LAK on r2SCAN geometries predicts that an O atom (bonded to 3 Ga at 1.83 to 1.91 Å) (the lower in coupling of 2 such) in a-InGaO (In:Ga = 1:5) (pristine, quenched model 7) (remark: such values missed their lab check; a learned potential made the glass) has a ¹⁷O NMR quadrupolar coupling parameter C_Q of 4.18 MHz.
DFT (r2SCAN) gives a Zn atom (bonded to 4 O; 3.45 Å from the defect) at an O vacancy (charge 0; the missing O was bonded to 2 Ga and 1 Zn; nearest metals Ga at 1.3 Å, Zn at 1.8 Å, Ga at 2.4 Å, Ga at 2.9 Å and Zn at 3.5 Å) in a-GaZnO (Ga:Zn = 5:1) (remark: such values missed their lab check; a learned potential made the glass) a C_Q (e²qQ/h) of ⁶⁷Zn of 10.2 MHz and an electric field gradient asymmetry parameter of 0.28.
r2SCAN-D4/SMD//B3LYP-D4 predicts that Si(OH)3-F + H3O⁺(aq) (acid hydrolysis, Si–F cleavage) (6 added explicit waters, c(etchant) = 1 mol/L, associative path instead of the lowest path located) (remark: this method missed its lab check; probably too high, as the hydronium must stay beside the bond) has an activation free energy at 25 °C (largest rise from the reactants or any earlier minimum) of 71.5 kJ mol⁻¹.
r2SCAN with a full core hole gives an O atom (neighbours Ga at 1.83 Å (which has 4 O), Ga at 1.84 Å (4 O), Zn at 1.96 Å (4 O)) in amorphous Ga-Zn oxide (Ga:Zn = 1:5) (defect-free, quenched sample 4, 1 eV broadening, energy scale calibrated to ZnO's measured peak) (remark: such values missed their lab check; a learned potential made the glass) an O K-edge XANES onset energy at σ = 0.25 Mb of 532.49 eV, an O K-edge XAS centroid (528–548 eV) of 538.92 eV, a 1st peak energy in O K-XANES (of 3 peaks) of 534.7 eV, an energy position of oxygen K-edge XANES peak 2 of 3 of 537.7 eV and a hν at O K-edge XAS peak 3 of 3 of 541.3 eV.
PBEsol on HSE06 geometries predicts that Zn on Al's site next to a vacancy of Al in wurtzite AlN in P63mc (charge -1, spin 3/2, about Cs symmetry, nucleus: N with 3 Al at 1.84 Å, 3.24 Å from the atom with the most spin) has a ¹⁴N Fermi contact hyperfine constant of 7.37 MHz, a ¹⁴N anisotropic hyperfine constant b (A∥ = a + 2b) of 5.92 MHz, a ¹⁴N quadrupole coupling constant e²qQ/h of 2.39 MHz and an integrated spin magnetization in the atom's Voronoi volume of 0.403 electrons.
DFT (r2SCAN) predicts that cubic AlAs (aluminum arsenide) in F-43m, no. 216 ([100] tensile test at a constant confining pressure of 8 GPa, other stresses relaxed, stress and strain measured from the hydrostatically compressed state) (remark: past the first instability in r2SCAN) has an Al-As bond length (most elongated bond of this type) under a tensile strain of 22.5% of 2.491 Å, an Al-As bond length (most elongated bond of this type) under a tensile strain of 25% of 2.509 Å, an Al-As bond length (most elongated bond of this type) under a tensile strain of 27.5% of 2.527 Å, an Al-As bond length (most elongated bond of this type) under a tensile strain of 30% of 2.541 Å, an Al-As bond length (most elongated bond of this type) under a tensile strain of 32.5% of 2.552 Å and an Al-As bond length (most elongated bond of this type) under a tensile strain of 35% of 2.553 Å.
r2SCAN+rVV10//rev-vdW-DF2 predicts that the elementary step ZrCl4(ads) + SiI3(ads) → ZrCl3(ads) + SiClI3(ads) on Si-terminated ZrSi2(021) (c < a < b axis setting) (remark: this method puts whole depositions too far uphill) has a reaction energy E_rxn, non-interacting separate adsorbates of 1.09 eV.
LAK on r2SCAN geometries predicts that In-site-doped InAs (F-43m) with 2.8×10²⁰ Pb atoms per cm³ (1.56% of that sublattice) (periodically arranged neutral impurities, cell dimensions from r2SCAN+rVV10 for the undoped crystal, no spin-orbit interaction) (remark: not checked against measurements; dopant states pin the Fermi level, so the carrier count is an estimate) has a doping-induced shift of the lowest sublevel of the split conduction band edge (majority spin) of -0.191 eV, a majority-spin spectral weight of the lowest CBM sublevel of 69 %, a majority-spin energy shift due to doping of the second-lowest-lying level of the split conduction band bottom of 0.293 eV and a percentage spectral weight of the second-lowest split CBM level, majority-spin channel of 30 %.
r2SCAN + Boltzmann transport gives alpha-BMo (remark: this method missed its lab check) a phonon-limited electrical resistivity along a at 373 K of 16.2 uOhm cm, a ρ_ph along the c axis at 373 K of 22.1 uOhm cm and a directionally averaged electron-phonon resistivity at 373 K of 17.8 uOhm cm.
DD-r2SCAN gives beryllium-site boron in bromellite (BeO) (net spin moment: 0 μB for charge -1, 1 μB for charge -2) (remark: it has rearranged away from the named sites; one charge is never the lowest (negative U)) a transition level ε(−1/−2) measured from the VBM of 9.93 eV and a transition level ε(−1/−2) measured down from the CBM of 1.78 eV.
rev-vdW-DF2 predicts that the reaction Ti(CH3)Cl3* → TiCl3* + CH3* on Al-terminated γ-TiAl(110) precovered with 6.6 C2H5 per nm² (A = 1.37 nm²) (remark: the barrier may be far too high, as the path may not begin at the reactant's lowest pose; the surface itself rearranges; the layer rearranges into a higher form than its reference, and a lower one may exist; may include a further rebuilding of the surface) has a titanium-carbon distance in the activated complex (bond being broken) of 3.02 Å, a magnitude of the TS imaginary frequency with the slab atoms held fixed of 75 cm-1, a net charge on the adsorbate at the saddle point (Bader partitioning) of -1.62 e and a ZPE(TS) − ZPE(reactant state) of 0.04 eV.
r2SCAN+rVV10 predicts that a polar o-phase (Pca21) ZrO2 (001) film with 6 layers of metal ions and vacuum on both sides (polar c axis, 1×2 cell, 2 OH⁻ on the P+ face and 2 H⁺ on the P− face, 2 Lu_Zr + 1 V_O per 53 Å² cell, Lu in the outermost cation layer of the P+ face) (remark: not checked against measurements) has an average bond-vector distortion on doping, cation layer 1 counted from the P⁺ face of 0.97 Å, an average bond-vector distortion on doping, cation layer 2 counted from the P⁺ face of 0.28 Å, an average bond-vector distortion on doping, cation layer 3 counted from the P⁺ face of 0.09 Å, an average bond-vector distortion on doping, cation layer 4 counted from the P⁺ face of 0.03 Å, an average bond-vector distortion on doping, cation layer 5 counted from the P⁺ face of 0.02 Å and an average bond-vector distortion on doping, cation layer 6 counted from the P⁺ face of 0.01 Å.
hybrid DFT (HSE06) gives Si_i migration in fluorite CaF2 (path: the lowest for long-range travel, charge 0) (remark: a rival form or path lies close; not checked against measurements) a pressure derivative of the migration barrier, dE_m/dP of 1.7 Å^3, a rate of change of the diffusion barrier with equibiaxial tensile strain in the (001) plane, lowest value over orientations of -87 meV/%, a strain derivative of the migration barrier for biaxial strain in the (001) plane (tensile positive), maximum over orientations of 48 meV/%, a (∂E_m/∂ε)_min over orientations, uniaxial stress along [110], tension positive of -97 meV/% and a max. dE_m/dε over orientations (uniaxial stress ∥ [110], tensile ε > 0) of 52 meV/%.
r2SCAN on r2SCAN+rVV10 geometries gives a surface Si atom (bonded to O and 2 C, and to Si of the adsorbate; 1.4 Å below the adsorbate-free surface's top heavy atom) beside reacted SiCl2 (turned into CH3Cl2Si (with CH3 from the slab, on Si)) on α-cristobalite SiO2(101) surface with 2.4 OSi(CH3)3 and 2.4 OH groups per nm² (adsorbed at an areal density of 0.61/nm²) (remark: one of several forms of this termination; other products may be lower) a ground-state QTAIM charge of Si of 2.46 e and a Q_Bader of Si (final state, incl. core-hole charge) of 1.34 e.
hybrid DFT (HSE06) predicts that an aluminum substitutional next to a native carbon interstitial in diamond (C) (charge -2, spin 1/2, about Cs symmetry, nucleus: C with 3 C at 1.32 to 1.40 Å, part of the defect and with the most spin) has a ¹³C isotropic hyperfine parameter a_iso of 79.1 MHz, a dipolar ¹³C hyperfine coupling constant T (A∥ = a_iso + 2T) of 77.5 MHz, an integrated spin magnetization in the atom's Voronoi volume of 0.655 electrons, a N_s↑ − N_s↓ in the atom's PAW sphere of 0.025 electrons and a p-orbital spin population in the atom's PAW sphere of 0.418 electrons.
PBEsol ΔSCF on r2SCAN+rVV10 geometries predicts that a C atom (bonded to 3 H and Si; C-Si 1.87 Å) of intact adsorbed SiMe2(NMe2)2 on Al2O3 (amorphous, 7.2 surface F per nm²) (adsorbed at an areal density of 0.90/nm²) (remark: its lab check passed, but had no case like this; one small patch, and a learned potential made the glass; the surface is metastable, as it has a lower form) has a binding energy E_b of the carbon 1s level with respect to the vacuum level of the surface without adsorbates (calibrated to one measured line) of 291.69 eV.
r2SCAN-D4/SMD//B3LYP-D4 predicts that the gallium silicate wet-etch step in which aqueous OH⁻ cleaves the Ga–O bond of the model cluster [Ga(OH)3-OSi(OH)3]⁻ (3 more waters included explicitly, 1 mol dm⁻³ etchant, proceeds by hydrolysis) (remark: this method missed its lab check; continuum solvation is poor at so high a charge; includes the metal's uptake of water; the metal may hold too few waters; forms with a further bridge, which can be much lower, were left out) has a Gibbs energy of the activated complex for gallium–oxygen bond rupture minus that of the isolated reactants at 25 °C of 20.2 kJ mol⁻¹.
LAK with a full core hole on r2SCAN geometries gives an O atom (neighbours Ga at 1.82 Å (which has 4 O), In at 2.13 Å (6 O), In at 2.31 Å (5 O); 2.36 Å from the defect) at an O vacancy (charge 0; the missing O was bonded to 2 Ga and 1 Zn; nearest metals Ga at 1.4 Å, Ga at 1.5 Å, Zn at 2.1 Å, Ga at 2.8 Å and Ga at 3.7 Å) in non-crystalline In–Ga–Zn oxide with [In]:[Ga]:[Zn] = 2:1:1 (spectral broadening 1 eV, measured ZnO peak used as the energy calibration standard) (remark: not checked against measurements; a learned potential made the glass) a cross-section at the top of the only O K-edge NEXAFS peak of 1.12 Mb.
LAK on r2SCAN geometries predicts that a Ga atom (bonded to 6 O at 1.91 to 2.30 Å) in Ga2O3 in the amorphous state (pristine, quenched model 7) (remark: such values missed their lab check; a learned potential made the glass; the sign means little, as η is near 1) has a ⁷¹Ga quadrupole coupling constant (C_Q) of 11.7 MHz.
TASK on r2SCAN geometries gives α-Ga2O3 (R-3c) doped with Hf on 1.56% of the Ga sites (6.5×10²⁰ cm⁻³) (without spin-orbit coupling, periodic arrangement of neutral dopant atoms, undoped bulk r2SCAN cell dimensions) (remark: not checked against measurements) a dopant-induced VB edge shift (host-core reference) of -0.029 eV, a band-unfolding weight of the VBM state of 97 %, a hafnium character of the valence band edge of 0.0 %, a doping-induced conduction band edge shift (aligned at the host cores) of 0.012 eV, a CBM spectral weight of 99 % and a Hf contribution to the conduction band minimum of 0.3 %.
vdW-DF2 predicts that Ru(10-10) with adsorbed CO and no other surface species or termination layer (1.09 intact molecules per nm²) has a min. d(C–Ru), adsorbate C to surface Ru of 1.92 Å.
HSE06-D3(BJ) on r2SCAN+rVV10 geometries predicts that a SnS2-supported ZrSSe layer (S-Zr-Se upward) in AbC CaB registry (site order bottom to top, uppercase = anion, coherently strained layers) (remark: not checked against measurements; sensitive to the layer spacing, which this method didn't relax) has a stacking energy relative to AbC AbC of 119.28 meV per unit cell.
B3LYP-D4/C-PCM gives the second transition state in the aqueous cleavage of the Si-O bond of Si(OH)3-OH by water (1 further explicit water, in pure water, associative path; at this point: Si-O breaks and 2 H transfers) a length of the Si–O bond to the leaving group of 1.795 Å and a magnitude of the unstable-mode frequency of 612 cm-1.
hybrid DFT (HSE06) predicts that Mg on Ga's site near the interface of amorphous Al2O3 on β-Ga2O3(-201) (2.2 Å inside β-phase Ga2O3 from interface #1) (remark: one site in one model; this method missed its lab check) has a (0/-1) charge transition level above the VBM of β-Ga2O3 of 0.87 eV.